## In2GaV2Sb5 in Imm2, #44
DFT (PBE) results
atomic volume: 32 Å^3/atom

## NiIn2O4 in Fd-3m
PET-OMat-S (machine-learned potential) results
K0: 137 GPa

## GeHfO3 in I4/m, #87
DFT (PBEsol) results
lattice parameter a: 12.66 Å
lattice parameter c: 3.844 Å
mass per unit volume: 6.451 g cm⁻³
mean NN distance: 1.913 Å

## Si2CGe in P3m1, #156, -1.2% [0001] uniaxial strain
DFT (PBEsol) results
atomic volume: 15 Å^3/atom

## InGa4P2Sb3 in R3m, #160
DFT (PBE) results
calculated band gap Eg: 0.0 eV

## GeBiSb3Te7 in P3m1, #156, (0001) biaxial strain, ε = -1.5%
PBE0@PBE results
remark: doubtful: the step to a band edge, which was taken from another method's bands, may not hold here
calculated minimum vertical band gap: 1.218 eV

## strontium dihydride in Pnma, #62, lattice fixed to that of BaH2
GLLB-SC results
remark: doubtful
harmonic mean of the directional hole effective masses: 3.108 m0

## 1T-hafnium(IV) selenide
DFT (LDA) results
remark: without LO-TO splitting
highest phonon wavenumber at q = 0 (without LO–TO splitting): 220 cm⁻¹

## Pb2HfTiO6 in I4/m, #87, (001) biaxial strain, ε = -2.25%
DFT (PBE) results
atomic volume: 13 Å^3/atom

## Mg3PCl3 in Pm-3m, #221
DFT (PBEsol) results
K0: 57 GPa

## Ta2Ru2Ni3Si8 in R3m, #160, under biaxial strain of +1.5% in the (0001) plane, other dimensions fixed
MACE-MPA-0 (machine-learned potential) results
E(ε) − E(0): 6.438 meV/atom
avg. in-plane stress (+ = tension): 4.404 GPa

## titanium orthosilicate in Pmma, #51
DFT (PBEsol) results
calculated band gap Eg: 3.3 eV

## PbSrRu2O6 in Fm-3m, #225, external pressure of 3 GPa
DFT (PBEsol) results
atomic volume: 12 Å^3/atom

## YInGaN3 in Imm2, #44
WC results
calculated minimum vertical band gap: 0.513 eV

## copper in Fm-3m, #225, external pressure of 12 GPa
DFT (PBEsol) results
density of states N(E) averaged over approximately EF ± 0.2 eV: 0.284 states/eV per atom
average electron speed at the Fermi level: 11.17 10⁵ m/s
isotropically averaged Drude plasma energy: 9.387 eV
(ρλ)_avg over directions: 6.273 10⁻¹⁶ Ω m²
observed: Cu (Fm-3m) at ambient pressure: plasma energy 9 eV (approximate, Drude plasma energy)

## Ti2AgCu in P4mm, #99, applied [001]–[100] shear of +3.38%
DFT (LDA) results
density of states N(E) averaged over approximately EF ± 0.2 eV: 0.562 states/eV per atom
average electron speed at the Fermi level: 3.853 10⁵ m/s
E(ε) − E(0): 5.150 meV/atom
shear stress: 3.279 GPa

## ZrSi2CGe2 in Cm
DFT (r2SCAN) results
E_form: 0.1 eV atom⁻¹

## CdSnPAs in R3m
PBE+D3 results
calculated band gap Eg: 0.0 eV

## Fe2Ni3 in I4/mmm, #139
PET-OMat-S (machine-learned potential) results
remark: without LO-TO splitting
highest phonon wavenumber at q = 0 (without LO–TO splitting): 243 cm⁻¹

## Co7Ge2Si2 in P3m1
vdW-DF2 results
density of states N(E) averaged over approximately EF ± 0.4 eV: 0.984 states/eV per atom
spin polarisation near the Fermi level: -23.09 %
largest single-site spin moment (m_max): 0.882 Bohr magnetons

## Li3V3NiO8 in C2, #5
DFT (r2SCAN) results
largest single-site spin moment (m_max): 1.660 Bohr magnetons

## MgGdNi4 in F-43m, #216
LAK results
atomic volume: 15 Å^3/atom

## AgPrH2 in P-3m1, #164, external pressure of 1.5 GPa
DFT (PBEsol) results
atomic volume: 18 Å^3/atom

## FeCoNi2 in Pmm2, #25, (100) biaxial strain, ε = -1.2%
DFT (PBEsol) results
total magnetic moment per atom: 1.4 μB per atom